With HSE, we obtain for the Au_Cu defect in Cu1 Hf1 Sn1 (P31m, no. 157) (1 in every 9 substituted) a D(E) averaged from about 0.4 eV below to about 0.4 eV above EF of 0.346 states/eV per atom.
Calculations on Mo1 Ti3 Zn2 (Cmmm, no. 65) with N12 yield a D(E) averaged from about 0.4 eV below to about 0.4 eV above EF of 0.879 states/eV per atom.